Computed values

crystal, symmetry, system, functional, result
IrOs₁₁Si₁₂, #123, -, "r²SCAN, at 300 K with vibrations", vibrationally corrected r²SCAN volume at 300 K 12.80 Å³ per atom
Nb₂AlNa₃O₆, #166, temperature: 300, Boltzmann equation in r²SCAN, "BTE-calculated mean phonon thermal conductivity κ_ph at 300 K using the r²SCAN functional 20.96 W/(m K); minimum over directions of the r2SCAN lattice thermal conductivity (LTC) at 300 K 4.44 W/(m K); r2SCAN anisotropy ratio (max/min) of the lattice thermal conductivity κ_L at 300 K 6.6; mode-averaged phonon linewidth normalized by frequency at 300 K with the r2SCAN meta-GGA 1.0 %; proportion of κ_L due to wave-like phonon tunnelling at 300 K (Boltzmann equation, r2SCAN) 1.37 %"